{"compound": "α-cristobalite SiO2 (101) with silanol number αOH = 4.9 nm⁻² (single silanols)", "system": "O atom (in C4H10AlO4; bonded to O and Al) of the adsorbed product of the step O-AlMe(OiPr)* + O3 → O-Al(OiPr)(OOOMe)* (earlier: AlMe2(OiPr) monomer binds at O-H and loses Me as CH4), at a coverage of 0.61/nm²", "method": "r2SCAN on r2SCAN+rVV10 geometries", "remark": "the product may have lower forms", "Bader atomic charge q(O) in the electronic ground state [e]": -0.71}
{"compound": "pristine anatase TiO2(101)", "system": "O atom (in ClMoO2; bonded to Mo) of the adsorbed product of the step MoO2Cl2 → MoO2Cl* + Cl*, at a coverage of 0.86/nm²", "method": "r2SCAN on r2SCAN+rVV10 geometries", "remark": "the product may have lower forms", "Bader atomic charge q(O) in the electronic ground state [e]": -0.72, "final-state partial charge on O from Bader analysis, including the charge of the core hole [e]": -0.46, "Bader electrons gained by the adsorbate upon core-hole creation (overestimates the charge transfer)": 0.37}
{"compound": "hafnium zirconate (HfZrO4)", "space_group": "Pc, #7", "system": "(V_O–Ga_Hf) defect complex, polar orthorhombic polymorph, (001) planes occupied alternately by hafnium and zirconium, defect of net charge +1 at the oxygen position 2.04 to 2.14 Å from 2 Hf and 2.17 Å from 1 Zr", "method": "DFT (r2SCAN)", "Bader charge on a single O atom at 1.7 Å from the defect centre [e]": -1.35, "Bader charge on a single O atom at 1.9 Å from the defect centre [e]": -1.33, "Bader charge on a single O atom at 2.0 Å from the defect centre [e]": -1.32, "Bader charge on a single O atom at 2.6 Å from the defect centre [e]": -1.31, "Bader charge on a single Zr atom at 2.9 Å from the defect centre [e]": 2.64, "q_Bader(O) averaged over 2 atoms 3.0 Å from the defect center [e]": -1.33}
{"compound": "bare RuAl (110) substrate", "system": "O atom (in Cl3OW; bonded to W, and to Al of the surface) of reacted WOCl4 (split into Cl3OW (on Al and Ru) and Cl (on Al and Ru)), at a coverage of 1.00/nm²", "method": "r2SCAN on r2SCAN+rVV10 geometries", "remark": "other products may be lower", "Bader atomic charge q(O) in the electronic ground state [e]": -1.09, "final-state partial charge on O from Bader analysis, including the charge of the core hole [e]": -0.74, "Bader electrons gained by the adsorbate upon core-hole creation (overestimates the charge transfer)": 0.84}
{"compound": "rocksalt magnesium monoxide", "system": "Ge_Mg, net charge +2 e", "method": "DFT (r2SCAN)", "q_Bader(O) averaged over 6 atoms 1.9 Å from the defect center [e]": -1.55, "q_Bader(Mg) averaged over 9 atoms 3.0 Å from the defect center [e]": 1.67, "q_Bader(Mg) averaged over 2 atoms 4.3 Å from the defect center [e]": 1.68}
{"compound": "gaseous dimethyl ether (Me2O)", "system": "O atom (bonded to 2 C), isolated-molecule calculation", "method": "r2SCAN on r2SCAN+rVV10 geometries", "Bader atomic charge q(O) in the electronic ground state [e]": -1.14, "final-state partial charge on O from Bader analysis, including the charge of the core hole [e]": -0.63}
{"compound": "p(2×2)-O/Ir(111) (0.25 ML, fcc hollow)", "system": "surface O atom (bonded to 3 Ir, and to Hf of the adsorbate; 0.1 Å above the adsorbate-free surface's top heavy atom) beside intact adsorbed Hf(NMe2)4, at a coverage of 0.98/nm²", "method": "r2SCAN on r2SCAN+rVV10 geometries", "Bader atomic charge q(O) in the electronic ground state [e]": -0.98, "final-state partial charge on O from Bader analysis, including the charge of the core hole [e]": -0.71}
{"compound": "wurtzite ZnO", "space_group": "P63mc", "system": "interstitial Li, charge +1, atom: O with 1 Li at 1.92 Å and 4 Zn at 2.01 to 2.05 Å, 1.9 Å from the defect", "method": "DFT (r2SCAN)", "ground-state q_Bader(O) [e]": -1.32, "Bader charge difference Δq of O (defective minus pristine crystal) [e]": -0.05}
{"compound": "monoclinic ZrO2(010) between TiN(001) electrodes", "system": "O atom (bonded to 4 Zr at 2.06 to 2.61 Å; 4.3 Å into the monoclinic ZrO2(010) from the electrode's outer plane) in a stack", "method": "DFT (r2SCAN)", "remark": "one small model of the interface; the stack has a lower, rebuilt form; the stack's own moments are left out", "net atomic charge of O from Bader analysis of the ground state [e]": -1.35}
{"compound": "bare amorphous InGaZnO4", "system": "surface O atom (bonded to Ga, Zn and In; 2.6 Å below the adsorbate-free surface's top heavy atom) beside intact adsorbed RuCp2, coverage 0.86 per nm²", "method": "r2SCAN on r2SCAN+rVV10 geometries", "remark": "one small patch, and a learned potential made the glass; a bond of the surface opens", "Bader atomic charge q(O) in the electronic ground state [e]": -1.26, "final-state partial charge on O from Bader analysis, including the charge of the core hole [e]": -0.78}
{"compound": "monoclinic HfO2(-111) hydroxylated to 2.3 bridged and 2.3 terminal OH groups/nm²", "system": "O atom (in C2H7HfNO; bonded to H and Hf) of the adsorbed product of the step (O)2Hf(NMe2)2* + H2O → (O)2Hf(NMe2)(OH)* + HNMe2 (earlier: Hf(NMe2)4 binds at O-H and loses NMe2 as HNMe2, then the grafted group loses NMe2 as HNMe2 to another O-H), at a coverage of 0.76/nm²", "method": "r2SCAN on r2SCAN+rVV10 geometries", "remark": "the product may have lower forms", "Bader atomic charge q(O) in the electronic ground state [e]": -1.30, "final-state partial charge on O from Bader analysis, including the charge of the core hole [e]": -0.74, "Bader electrons gained by the adsorbate upon core-hole creation (overestimates the charge transfer)": 0.25}
{"compound": "monoclinic gallium sesquioxide", "system": "(O_i–Al_Ga) defect complex, Ga site (6 × O, 1.94–2.08 Å), q = -2", "method": "DFT (r2SCAN)", "Bader charge on a single O atom at 3.8 Å from the defect centre [e]": -1.28, "Bader charge on a single O atom at 3.9 Å from the defect centre [e]": -1.40, "Bader charge on a single O atom at 4.1 Å from the defect centre [e]": -1.31}
{"compound": "pristine NiSi(010) in the Pnma setting with b as the smallest lattice parameter", "system": "O atom (bonded to C, and to Si of the surface) of intact adsorbed EtCOOH, at a coverage of 0.89/nm²", "method": "r2SCAN on r2SCAN+rVV10 geometries", "remark": "the thin slab distorts; the surface is metastable, as it has a lower form; at best metastable, as a reacted form is lower; a bond of the surface opens", "Bader atomic charge q(O) in the electronic ground state [e]": -1.37, "final-state partial charge on O from Bader analysis, including the charge of the core hole [e]": -0.82, "Bader electrons gained by the adsorbate upon core-hole creation (overestimates the charge transfer)": 0.44}
{"compound": "Si(100)-(2×1), with one Cl on each dimer atom", "system": "O atom (in Cl2MoO2; bonded to Mo, and to Si of the surface) of reacted MoO2Cl2 (turned into Cl3MoO2 (with Cl from the slab, on Si)), coverage 0.85 per nm²", "method": "r2SCAN on r2SCAN+rVV10 geometries", "remark": "other products may be lower; less sure, as electrons probably drifted into a level that the hole pulls down", "final-state partial charge on O from Bader analysis, including the charge of the core hole [e]": -0.84, "Bader electrons gained by the adsorbate upon core-hole creation (overestimates the charge transfer)": 0.45}
{"compound": "hydroxylated monoclinic ZrO2(-111), with 4.5 bridging OH per nm²", "system": "O atom (in HO2; bonded to O, and to 2 Zr of the surface; accepting an H bond from O) of reacted H2O2 (split into HO2 (on Zr) and H (on O)), coverage 0.75 per nm²", "method": "r2SCAN on r2SCAN+rVV10 geometries", "remark": "other products may be lower; less sure, as electrons probably drifted into a level that the hole pulls down", "final-state partial charge on O from Bader analysis, including the charge of the core hole [e]": -0.37, "Bader electrons gained by the adsorbate upon core-hole creation (overestimates the charge transfer)": 0.40}
{"compound": "amorphous Si3N4 with 4.3 NH2 and 4.3 NH per nm²", "system": "O atom (in CO2; bonded to C, and to Si of the surface) of reacted CO2 (turned into CH2NO2 (with NH2 from the slab, on Si)), coverage 0.86 per nm²", "method": "r2SCAN on r2SCAN+rVV10 geometries", "remark": "one small patch, and a learned potential made the glass; the surface is metastable, as it has a lower form; other products may be lower", "Bader atomic charge q(O) in the electronic ground state [e]": -1.41, "final-state partial charge on O from Bader analysis, including the charge of the core hole [e]": -0.81, "Bader electrons gained by the adsorbate upon core-hole creation (overestimates the charge transfer)": 0.35}
{"compound": "one additional O atom incorporated in an amorphous Ta50N32O18 matrix", "system": "single supercell, lowest-energy position, d(Ta) = 2.00, 2.09, 2.11, 2.17 Å", "method": "DFT (r2SCAN)", "remark": "a learned potential made the glass", "Bader charge on O [e]": -1.28, "approximate partial atomic volume of oxygen [Å^3]": 5.6, "largest single-atom displacement in the host matrix (species: N) [Å]": 0.72}
{"compound": "bare α-Al2O3(0001)", "system": "O atom (bonded to C, and to Al of the surface; one of 3 alike) of intact adsorbed W(CO)6, coverage 0.73 per nm²", "method": "r2SCAN on r2SCAN+rVV10 geometries", "Bader atomic charge q(O) in the electronic ground state [e]": -1.21}
{"compound": "O(2×2)/Ru(0001) surface with hcp-site O at 1/4 ML coverage", "system": "surface O atom (bonded to Ru, and to B of the adsorbate; 0.9 Å above the adsorbate-free surface's top heavy atom) beside reacted BH3 (split into BH2 (on O and Ru) and H (on Ru)), at a coverage of 0.99/nm²", "method": "r2SCAN on r2SCAN+rVV10 geometries", "remark": "other products may be lower", "Bader atomic charge q(O) in the electronic ground state [e]": -1.31, "final-state partial charge on O from Bader analysis, including the charge of the core hole [e]": -0.86}
{"compound": "AlN (10-10) face with all top aluminum sites singly occupied by OH and all top nitrogen sites singly occupied by hydrogen", "system": "surface O atom (bonded to H and Al, and to Mo of the adsorbate; level with the adsorbate-free surface's top heavy atom) beside the adsorbed product of the step O-H* + MoO2Cl2 → O-MoO2Cl* + HCl, at a coverage of 1.08/nm²", "method": "r2SCAN on r2SCAN+rVV10 geometries", "remark": "the surface is metastable, as it has a lower form; the product may have lower forms", "Bader atomic charge q(O) in the electronic ground state [e]": -1.49, "final-state partial charge on O from Bader analysis, including the charge of the core hole [e]": -0.91}
{"compound": "hafnium(IV) silicate (HfSiO4)", "space_group": "I4_1/amd, #141", "system": "H_i, charge -1, atom: O with 1 Si at 1.72 Å and 2 Hf at 2.12 to 2.25 Å, 3.3 Å from the defect", "method": "DFT (r2SCAN)", "ground-state q_Bader(O) [e]": -1.45, "Bader charge difference Δq of O (defective minus pristine crystal) [e]": 0.03}
{"compound": "half-monolayer (2×1) phase of O in triply coordinated sites on Mo(110)", "system": "surface O atom (bonded to 3 Mo, and to Ga of the adsorbate; 0.1 Å above the adsorbate-free surface's top heavy atom) beside intact adsorbed GaMe3, at a coverage of 0.89/nm²", "method": "r2SCAN on r2SCAN+rVV10 geometries", "remark": "at best metastable, as a reacted form is lower", "Bader atomic charge q(O) in the electronic ground state [e]": -1.20, "final-state partial charge on O from Bader analysis, including the charge of the core hole [e]": -0.81}
{"compound": "bixbyite In2O3", "space_group": "Ia-3", "system": "F on O's site next to a vacancy of In, charge -2, on the In site with 6 O at 2.18 Å", "method": "DFT (r2SCAN)", "q_Bader(O) averaged over 2 atoms 2.5 Å from the defect center [e]": -1.25, "q_Bader(In) averaged over 2 atoms 2.6 Å from the defect center [e]": 1.94, "q_Bader(O) averaged over 2 atoms 2.9 Å from the defect center [e]": -1.25, "Bader charge on a single In atom at 2.9 Å from the defect centre [e]": 1.95, "Bader charge on a single O atom at 3.2 Å from the defect centre [e]": -1.29, "Bader charge on a single O atom at 3.3 Å from the defect centre [e]": -1.29}
{"compound": "TiAl3", "space_group": "I4/mmm", "system": "interstitial O, most stable site, O next to 3 Al and 2 Ti", "method": "DFT (r2SCAN)", "Bader charge on O [e]": -1.78, "QTAIM atomic basin volume of O [Å^3]": 11.6}